Formula	System	Functional	Remark	Result
α-cristobalite SiO2(101) slab bearing 4.9 single silanols (≡Si-OH) per square nanometer of surface	band of the bend of OH bonded to Si (the lower in wavenumber of 2 such; 3 modes per cell) at the reacting site after the step O-H* + SiPh(OMe)3 → O-SiPh(OMe)2* + MeOH, 1.6 nm² cell	r2SCAN+rVV10	such values missed their lab check in r2SCAN+rVV10; the product may have lower forms	lowest harmonic frequency in the band 894 1/cm; ω_harm (highest mode of the band) 931 1/cm; harmonic frequency (E ⊥ surface) 928 1/cm; harmonic IR band position for light polarized parallel to the surface 904 1/cm
Si(001)-(2×1) surface terminated with hydrogen except at the reaction site	band of the rock of SiH3 bonded to Ge (2 modes per cell) at the reacting site after the step SiH3Cl(g) → SiH3* + Cl* (at the two atoms of one dimer (bare Ge and bare Ge)), 2.4 nm² cell	r2SCAN+rVV10	the product may have lower forms	lowest harmonic frequency in the band 508 1/cm; ω_harm (highest mode of the band) 517 1/cm